Simulation summary

At the transition-state theory on ωB97M-V//r²SCAN+rVV10 level, the reaction O-H* + B2H6 → O-B2H5* + H2 on amorphous HfO$_{2}$ with 6.7 OH/nm² (in-plane cell area 1.19 nm², pressure of the gas 10 Pa) (remark: not checked against measurements; one patch of a glass that a learned potential made; other bonds change too) shows a log10 k$_{des}$ (k$_{des}$ in s⁻¹) for the gaseous product at 250 °C of 13.0.
At the r²SCAN+rVV10 level, bis(ethylcyclopentadienyl)ruthenium adsorbed on a full inhibitor layer of (diethylamino)trimethylsilane (bound by SiMe3(NEt2) → SiC7H18N* + ½ H2; 1.9 per nm²) on bare Ru(0001) (1.57 nm² cell) shows a minimum molecule–inhibitor H–H distance of 2.10 Å, an elevation of the precursor's Ru above the highest non-hydrogen atom of the undisturbed layer of 3.0 Å and a net QTAIM (Bader) charge of the adsorbed species of 0.00 e.
According to transition-state theory on rev-vdW-DF2//r²SCAN+rVV10, GaCl3 adsorbed on a full inhibitor layer of butanethiol (bound by BuSH → C4H9S* + ½ H2; 5.6 per nm²) on bare TiN(100) (1.78 nm² cell, gas at 10 Pa) (remark: not checked against measurements; the reference layer relaxed to a lower form; with estimated vibrations) has a log₁₀ of the equilibrium fractional surface coverage of the undissociated molecule at 250 °C, reactions excluded of -9.9.
According to rev-vdW-DF2//r²SCAN+rVV10, the reaction Si-H* + MoCl5 → Si-Cl* + MoHCl4 on OH- and H-passivated Si(100)-(2×1) with one of each on every dimer and the OH groups lined up on a single side of the row (lateral cell area: 1.18 nm²) (remark: r2SCAN+rVV10 missed its lab check on barriers; a lower path may exist) has a ΔE‡ relative to the separated reactants of -0.26 eV.
At the ωB97M-V//r²SCAN+rVV10 level, the reaction N-H* + Ni(dmap)2 → N-Ni(dmap)* + Hdmap (Ni(dmap)2 = bis(1-dimethylamino-2-propoxo)nickel) on amorphous Si3N4 with 4.3 NH2 and 4.3 NH per nm² (2.33 nm² cell) (remark: not checked against measurements; a structure isn't fully relaxed; its edge-sharing tetrahedra may be unusually reactive; its electronic state is in doubt; one patch of a glass that a learned potential made; the slab has a lower form) shows a reaction energy for desorption of the gaseous product of 1.16 eV.
According to transition-state theory on rev-vdW-DF2//r²SCAN+rVV10, H2 adsorbed on a full inhibitor layer of butyltrihydroxysilane (bound by Si(nBu)(OH)3 + OH* → SiC4H11O3* + H2O; 3.6 per nm²) on amorphous Al$_{2}$O$_{3}$ with 7.2 OH/nm² (lateral cell area: 1.11 nm²) (remark: r2SCAN+rVV10 missed its lab check on layers' densities and losses; one patch of a glass that a learned potential made; the slab has a lower form) has a lg(k$_{des}$/s⁻¹), molecular desorption, T = 250 °C of 12.9, a lg(k$_{des}$/s⁻¹), molecular desorption, T = 350 °C of 12.8 and a lg(k$_{des}$/s⁻¹), molecular desorption, T = 450 °C of 12.6.
According to rev-vdW-DF2//r²SCAN+rVV10, the reaction Mo(C6H6)2 → Mo(C6H6)* + C6H6 on wz-CoO(0001) with 5.7 bridging OH nm⁻², as a model of the native oxide on cobalt (lateral cell area: 1.40 nm²) (remark: r2SCAN+rVV10 missed its lab check on barriers; a lower path may exist; a structure isn't fully relaxed; this method nearly closes the oxide's gap) has a ΔE‡ relative to the separated reactants of 0.19 eV.
At the rev-vdW-DF2//r²SCAN+rVV10 level, the reaction MoCl5 → MoCl4* + Cl* at a full inhibitor layer of 3-hexyne (bound by hexyne → C6H10*; 0.6 per nm²) on non-crystalline RuO$_{2}$ skin on Ru(0001) carrying 3.8 OH groups per nm² (native oxide of ruthenium, modelled) (lateral cell area: 1.57 nm²) (remark: not checked against measurements; its electronic state is in doubt; one patch of a glass that a learned potential made) shows a reaction energy to the adsorbed products, relative to the separated reactants of -1.63 eV.
At the transition-state theory on rev-vdW-DF2//r²SCAN+rVV10 level, the reaction Ru(EtCp)(dmpd) → C14H19Ru* + H* (by C-H scission; Ru(EtCp)(dmpd) = (2,4-dimethylpentadienyl)(ethylcyclopentadienyl)ruthenium) at a full inhibitor layer of butanethiol (bound by BuSH → C4H9S* + ½ H2; 6.1 per nm²) on bare Cu(111) slab (in-plane cell area 1.48 nm², pressure of the gas 10 Pa) (remark: not checked against measurements; a surface atom is drawn up, over an unknown barrier; from a constrained structure, not a true saddle; includes a rearrangement of the surface; the inhibitors move aside, over an unknown barrier; with estimated vibrations) shows an E$_{a}$(from adsorbed state, 250 °C) in the Arrhenius rate law of 3.92 eV, a log10 of the rate constant from the adsorbed state in s⁻¹ at 250 °C of -23.7 and a log10 of the reaction probability at 250 °C of -39.8.
At the transition-state theory on HSE06-D3(BJ)//r²SCAN+rVV10 level, the reaction Ru(tmm)(CO)3 → Ru(tmm)(CO)2* + CO (Ru(tmm)(CO)3 = tricarbonyl(trimethylenemethane)ruthenium) at a full inhibitor layer of ethanol (bound by EtOH + OH* → C2H5O* + H2O; 3.4 per nm²), less one molecule per cell, on amorphous MoO$_{3}$ with 4.1 OH/nm² (model of the native oxide on Mo) (in-plane cell area 1.46 nm², pressure of the gas 10 Pa) (remark: not checked against measurements; from a constrained structure, not a true saddle; one patch of a glass that a learned potential made; with estimated vibrations) shows a log10 of the net rate per site in s⁻¹ at 150 °C, ignoring competing reactions of -12.0, a log10 of the net rate per site in s⁻¹ at 250 °C, ignoring competing reactions of -9.6 and a log10 of the net rate per site in s⁻¹ at 350 °C, ignoring competing reactions of -8.0.
According to transition-state theory on HSE06-D3(BJ)//r²SCAN+rVV10, (1-ethyl-1,4-cyclohexadiene)(ethylbenzene)ruthenium adsorbed on a full inhibitor layer of trimethoxy(propyl)silane (bound by Si(nPr)(OMe)3 + H* → SiC5H13O2* + CH4O; 2.8 per nm²) on amorphous SiO$_{2}$ with 4.1 OH/nm² (in-plane cell area 1.45 nm², pressure of the gas 10 Pa) (remark: not checked against measurements; one patch of a glass that a learned potential made; the slab has a lower form; with estimated vibrations) has a log₁₀ of the equilibrium fractional surface coverage of the undissociated molecule at 250 °C, reactions excluded of -9.2.
At the rev-vdW-DF2//r²SCAN+rVV10 level, the reaction RuCpEt(CO)2 → RuC9H10O2* (in which its C bonds to the surface's N; RuCpEt(CO)2 = dicarbonyl(cyclopentadienyl)(ethyl)ruthenium) on bare cubic TaN(100), distorted (1.54 nm² cell) (remark: not checked against measurements; a structure isn't fully relaxed; its electronic state is in doubt; the ideal slab's distortion is peculiar to this cell) shows a reaction energy from the separated reactants to the adsorbed products, with the surface annealed of -2.37 eV.
According to transition-state theory on rev-vdW-DF2//r²SCAN+rVV10, the reaction O-H* + MoO2Cl2 → O-MoOCl2(OH)* on Si0.5Ge0.5(100), with OH on each dimer's Si and H on its Ge, on alternate sides of the row (1.22 nm² cell, gas at 10 Pa) (remark: this method missed its lab check on sticking probabilities; a lower, reacted state exists; one random arrangement of the alloy; with estimated vibrations) has a log10 of the rate constant from the adsorbed state in s⁻¹ at 250 °C of 5.7.
According to transition-state theory on rev-vdW-DF2//r²SCAN+rVV10, the reaction [C6H5N]H* + Al(iBu)3 → [C6H5N]Al(iBu)2* + isobutane (Al(iBu)3 = triisobutylaluminium) at a full inhibitor layer of aniline (bound by aniline → C6H6N* + ½ H2; 2.6 per nm²) on bare Mo(110) slab (in-plane cell area 1.54 nm², pressure of the gas 10 Pa) (remark: not checked against measurements; with estimated vibrations) has a log10 of the net rate per site in s⁻¹ at 150 °C, ignoring competing reactions of -3.7, a log10 of the net rate per site in s⁻¹ at 250 °C, ignoring competing reactions of -3.7 and a log10 of the net rate per site in s⁻¹ at 350 °C, ignoring competing reactions of -3.7.
At the r²SCAN+rVV10 level, the reaction Hf(NEtMe)4 → C12H31HfN4* + H* (by C-H scission; Hf(NEtMe)4 = tetrakis(ethylmethylamido)hafnium) at a full inhibitor layer of butanethiol (bound by BuSH → C4H9S* + ½ H2; 6.1 per nm²), less one molecule per cell, on bare W(110) slab (lateral cell area: 1.48 nm²) (remark: not checked against measurements; a higher saddle may lie on the way; the reference layer relaxed to a lower form) shows a ΔE‡ relative to the separated reactants of 1.64 eV, an activation energy from the adsorbed state of 2.36 eV and a TS energy on the inhibited surface relative to that on the uninhibited surface, each at its best site of 5.05 eV.
According to transition-state theory on r²SCAN+rVV10, the reaction C2H5O* → C2H4 + OH* at a full inhibitor layer of ethanol (bound by EtOH → C2H5O* + H*; 5.1 per nm²) on bare C54-TiSi2(001) (1.57 nm² cell) (remark: this method missed its lab check on layers' densities and losses; a lower path may exist; the loss may only thin the layer; the slab has a lower form) has a log10 of the net rate per site in s⁻¹ at 150 °C, ignoring competing reactions of -4.7, a log10 of the net rate per site in s⁻¹ at 250 °C, ignoring competing reactions of -1.4, a log10 of the net rate per site in s⁻¹ at 350 °C, ignoring competing reactions of 0.9 and a log10 of the net rate per site in s⁻¹ at 450 °C, ignoring competing reactions of 2.6.